We ran DFT (r2SCAN) on AlNaK₂H₆ [Fm3̄m, no. 225] and found that its vibrational free energy at 50 K is 117 meV/atom, its vibrational free energy at 100 K is 115 meV/atom, its vibrational free energy at 200 K is 107 meV/atom, its vibrational free energy at 298 K is 94 meV/atom, its vibrational free energy at 600 K is 26 meV/atom and its vibrational free energy at 1000 K is -112 meV/atom.